First-principles data

isolated system of one neutral rhodium atom and one neutral iridium atom, lowest-energy state found, classical scattering from the repulsive branch, as a function of c.m. collision energy | scalar-relativistic MP2 (remark: not checked against measurements; far from CCSD(T), as second order isn't enough) | σ$_{MT}$(E = 100 eV) 4.89 Å²
aqueous oxidation of the Si-P bond of SiH2(OH)-PH2 (a cluster model of phosphorus-doped silicon) by H2O2, 3 more waters included explicitly, 1 mol dm⁻³ etchant, oxidation proceeds stepwise | ωB97M-V/C-PCM//B3LYP-D4 (remark: this method missed its lab check; the change with temperature is unreliable; leaves out a competing branch in which the oxidant splits) | decadic logarithm of the Eyring–Polanyi rate per bond in s⁻¹ at 80 °C with etchant at 1 mol dm⁻³ -3.8
non-ferroelectric orthorhombic HfO$_{2}$ with Pbcn symmetry, lattice-matched to the polar phase's (001) plane under +1% biaxial strain, in its own preferred orientation by energy | r2SCAN+rVV10 (remark: not checked against measurements) | calculated band gap 5.13 eV
a-InGaZnO$_{4}$, O atom (bonded to 3 Ga at 1.88 to 1.94 Å), defect-free quenched configuration #7 | r2SCAN with semicore states (remark: such values missed their lab check; a learned potential made the glass) | C_Q(¹⁷O) 6.18 MHz